CoCu3Al5 (P2/m), at 6 GPa by r2SCAN (remark: doubtful) => volume 15 A^3/atom
HfSiO₄ (hafnium orthosilicate) (F4̄3m) by PBEsol => Poisson's ratio (Voigt–Reuss–Hill average) 0.408, longitudinal wave speed c_L in a polycrystal 6.592 km s⁻¹, transverse elastic wave velocity in the polycrystal 2.597 km s⁻¹, Θ_D (elastic) 307.6 K
Ti2CN (P4/mmm) by PBE => unit-cell edge length a 3.033 Å, c 4.288 Å, D_calc 5.125 g/cm3, avg. NN distance r_NN 2.144 Å, shortest Ti nearest-neighbour distance 2.144 Å, distance from Ti to its farthest first-shell neighbor 2.145 Å
In2YAlN4 (P3m1) by PET-MAD-S 1.6 (machine-learned potential) => lowest zone-center optical phonon frequency (negative if imaginary) 60.25 cm⁻¹
AlTlPAs (R3m) by SCAN => volume 25 A^3/atom
CuO (copper(II) oxide) (P4₂/mmc), (001) plane strained biaxially by -0.75% by PBE => ε_zz (z normal to the (001) plane) 0.547 %
ordered SnS₁.₅Se₀.₅, two-dimensional (2D) nanosheet by HSE06@PBE (remark: doubtful) => ionization energy 6.7 eV
Ru₆LaLuSi₄ (P6/mmm), at p = 4.5 GPa by PET-OMAD-S (machine-learned potential) => volume 16 A^3/atom
trigonal GST147, (0001) plane strained biaxially by +2% by HSE06@PBE (remark: doubtful: the step to a band edge, which was taken from another method's bands, may not hold here) => calculated band gap E_g 0.2 eV; vs experiment: GeSb4Te7 (amorphous): optical gap = 0.5 eV (film, optical transmission)
GaAg₂LuO₄ (P1) by r2SCAN (remark: doubtful: it includes the strain energy of another functional's geometry) => energy relative to the C2/m ordering -9.892 meV per atom
AuBNCl (P3m1) by rev-vdW-DF2 => calculated band gap E_g 0.0 eV
cubic strontium titanium oxide, (111) plane strained biaxially by +2% by PET-MAD-S 1.6 (machine-learned potential) => E_strained − E_unstrained 10.50 meV per atom, mean biaxial stress (tension positive) 6.880 GPa
TaZrN₂ (P6̄) by SevenNet-l3i5 (machine-learned potential) => elastic constant C44 107.5 GPa, Poisson's ratio (Voigt–Reuss–Hill average) 0.329, longitudinal wave speed c_L in a polycrystal 6.379 km s⁻¹, transverse elastic wave velocity in the polycrystal 3.218 km s⁻¹, Θ_D (elastic) 464.6 K
Ge3Hf3N8 (P-6), +2% biaxial strain in the (0001) plane by HSE06 => calculated minimum direct energy gap 2.826 eV
matlockite-type SrFBr, -2% [110] uniaxial strain by PBEsol => calculated minimum direct energy gap 4.809 eV
SnBi₂Au₂Sb (Pmm2) by WC => N(E) within ~0.4 eV of E_F 0.349 states/eV per atom